DFT results

substitutional Mg on Si sites at the Σ11 (113)[1-10] symmetric tilt grain boundary of fluorite-type CoSi2, Γ = 1/0.94 atoms/nm²; PBEsol (remark: not checked against measurements; the fracture surfaces are metastable); Rice-Wang change in work of separation per solute atom, solute at its most stable site on either fracture surface (negative if embrittling): -1.61 eV
substitutional Co on the Al site at the Σ3 (112)[1-10] symmetric tilt grain boundary of CsCl-type RuAl, Γ = 1/0.87 atoms/nm²; r²SCAN (remark: not checked against measurements; the host has moments that may be an artifact); Rice-Wang change in work of separation per solute atom, solute at its most stable site on either fracture surface (negative if embrittling): 0.00 eV; areal change in separation energy caused by the solute, for the most favorable site on either fracture surface: 0.00 J m-2; surface binding energy of the solute with respect to a substitutional site in bulk RuAl, most stable site on either fracture surface, negative for binding: -0.17 eV
Mn solute atom at the [0001]-tilt Σ7 (21-30) symmetric GB in hexagonal close-packed Ru, Γ = 1/0.61 atoms/nm²; PBEsol (remark: only its sign in r2SCAN was checked against measurements; the host has moments that may be an artifact); solute-induced change in the work of separation per solute atom in the Rice-Wang model, solute staying where cleavage leaves it (negative = embrittling): -0.32 eV
Pt at the Σ9 (114)[1-10] symmetric tilt grain boundary in bcc Mo, one solute atom per 0.84 nm²; r²SCAN (remark: only its sign was checked against measurements); solute-induced change in the work of separation per solute atom in the Rice-Wang model, solute staying where cleavage leaves it (negative = embrittling): -0.33 eV; change in the Griffith work of interfacial separation due to the solute (solute left at the site where cleavage finds it): -0.06 J m-2